Simulation summary

| crystal | space group | system | method | work function [eV] | observed |
|---|---|---|---|---|---|
| rock-salt ZnSe(210) | - | ZnSe termination above ZnSe | r²SCAN | 5.3 | ZnSe (F-43m): work function = 4.84 eV |
| CaHf$_2$Rh$_3$(101) | P4/mmm | Hf termination above Rh | r²SCAN | 3.4 | - |
| Pr2Ni2Sn | Immm | (001) surface, ending in Pr over Ni2Sn | r²SCAN | 2.0 | - |
| Zr6Ru7Al16 | Fm-3m | (110) surface, ending in 2 Al over 2 Zr | r²SCAN | 4.2 | - |
| CsV$_2$OS$_2$(101) | P4/mmm | a half layer of VO termination above S | r²SCAN | 3.1 | - |
| Y$_2$Co$_{12}$P$_7$(11-20) | P-6 | Co termination above Y$_2$P, Co and P | r²SCAN | 3.2 | - |
| Ca$_8$Al$_3$(001) | P-1 | 2 Ca termination above Ca | r²SCAN | 2.6 | - |
| YFe4P12 | Im-3 | (110) surface, ending in 2 P over Fe2P2 | r²SCAN | 4.9 | - |
| Sr$_4$Cu$_3$Mn$_2$O$_4$S$_4$(001) | Ibam | a half layer of Cu termination above 2 S | r²SCAN | 4.7 | - |
| NiAs-type IrSn | P63/mmc | (0001) surface, ending in half a plane of Ir over Sn | r²SCAN | 3.8 | - |
| SnRuS(11-1) | P2$_1$/c | S termination above Sn | r²SCAN | 4.7 | - |
| Ti$_3$NbAl$_2$C$_2$(10-11) | P3m1 | Al termination above Ti and C | r²SCAN | 4.1 | - |
| PrCuSb$_2$(001) | P4/nmm | Pr termination above Sb | r²SCAN | 2.2 | - |
| GdPtP(10-10) | P-6m2 | Gd termination above Pt | r²SCAN | 2.9 | - |
| Yb$_2$Cr$_2$C$_3$(100) | C2/m | a half layer of C termination above Yb | r²SCAN | 3.7 | - |
| Pt$_2$In$_3$(10-10) | P-3m1 | In termination above PtIn | r²SCAN | 4.1 | - |